First-principles data

Q: What does r²SCAN give for iron iridium silicide (FeIrSi$_8$) [Cmmm]?
A: The formation energy is -0.11 eV/atom.

Task: estimate the HSE result for CrHfSi$_2$C$_4$ [P3m1].
Answer: formation energy 0.09 eV/atom

Task: estimate the PBEsol+D3 result for Na2CdSiSe2Te2 [C2] (remark: doubtful: it includes the strain energy of another functional's geometry).
Answer: formation energy -0.59 eV/atom

Task: estimate the GGA-PBEsol result for In2Ga2P3As [R3m].
Answer: formation energy -0.26 eV/atom

Task: estimate the r²SCAN result for intermetallic Ru$_4$Ni$_2$AlGa$_5$ [I4mm].
Answer: formation energy -0.43 eV/atom

Task: estimate the HSE result for Ag$_3$SbSe$_3$ [R3c].
Answer: formation energy -0.22 eV/atom

Task: estimate the SevenNet-0 (machine-learned potential) result for Zn3CdO2Se2 [C2].
Answer: formation energy -0.93 eV/atom

Q: What does HSE give for cesium sodium mercury arsenide (Cs$_2$Na$_2$HgAs$_2$) [R$\bar{3}$m]?
A: The formation energy is -0.43 eV/atom.

Task: estimate the HSE result for Ti$_4$GeC$_2$S [P$\bar{6}$m2] (remark: doubtful: it includes the strain energy of another functional's geometry).
Answer: formation energy -1.18 eV/atom

Q: What does r²SCAN give for intermetallic MgTaCu$_4$ [F$\bar{4}$3m]?
A: The formation energy is 0.10 eV/atom.

Q: What does rSCAN give for tin titanium platinum selenide (SnTiPtSe$_6$) [R3] (remark: doubtful: it includes the strain energy of another functional's geometry)?
A: The formation energy is -0.66 eV/atom.

Q: What does mBEEF give for intermetallic YHfZn$_4$ [P4/mmm] (remark: doubtful: it includes the strain energy of another functional's geometry)?
A: The formation energy is -0.19 eV/atom.

Q: What does HSE give for Mg5Si [P-62m]?
A: The formation energy is 0.09 eV/atom.

Q: What does GGA-PBEsol give for Sr2VWO6 [Fm-3m] (remark: not the ground state)?
A: The formation energy is -2.72 eV/atom.

Q: What does HSE give for YTi2Ge2 [I4/mmm]?
A: The formation energy is -0.75 eV/atom.

Q: What does r²SCAN give for gallium aluminum phosphide (GaAl$_2$P$_3$) [Pmn2$_1$]?
A: The formation energy is -0.67 eV/atom.